First-principles data

We ran DFT-r2SCAN on hexagonal MgZrInC in P-6m2 and found that its cell volume per atom is 18 Å³ per atom.
When Ti4VCrC4 in C2/m (-3.6% biaxial strain in the (001) plane) is calculated with DFT (LDA), the cell volume per atom is 10 Å³ per atom.
We ran DFT-r2SCAN on hexagonal Li2MnMo3O8 in P6_3mc (remark: doubtful: it includes the strain energy of another functional's geometry) and found that its ΔH_f is -2.2 eV/atom.
When trigonal TaWS2Se2 in P3m1 is calculated with r²SCAN+D3(BJ), the cell volume per atom is 20 Å³ per atom.
We ran DFT-r2SCAN on trigonal ordered Hg0.5Zn0.5Se in P3m1 and found that its cell volume per atom is 26 Å³ per atom.
When a sheet of Nb5S8 is calculated with DFT-PBE, the unit-cell parameter a is 3.286 angstrom, the lattice constant b is 5.802 angstrom, the avg. NN distance r_NN is 2.474 angstrom, the thickness t measured between outermost atomic centres is 9.607 angstrom, the smallest first-neighbour distance of niobium is 2.456 angstrom and the maximum first-shell Nb–neighbour separation r_max is 2.533 angstrom.
We ran DFT-PBEsol on trigonal VFeC in P3m1 (pressure: 8 GPa) and found that its magnetization M is 0.2 μ_B/atom.
We ran PET-OMat-S (machine-learned potential) on B20 CoGe and found that its ΔH_f is -0.2 eV/atom.
When Ge4SSe2Te in Pm (+1% biaxial strain in the (001) plane) is calculated with DFT-r2SCAN, the electron effective mass m* is 0.24 mₑ.
We ran PET-OMat-S (machine-learned potential) on rhombohedral Al4C2Sn in R3m and found that its cell volume per atom is 16 Å³ per atom.
When tetragonal CsLaO2 in P4mm is calculated with DFT-PBE (remark: doubtful: it relaxed to a cell whose proportions differ from the given one's by over 8%), the cell volume per atom is 25 Å³ per atom.
When trigonal GaAlNP in P3m1 (-3% equibiaxial strain in (10-10)) is calculated with DFT (LDA), the cell volume per atom is 15 Å³ per atom.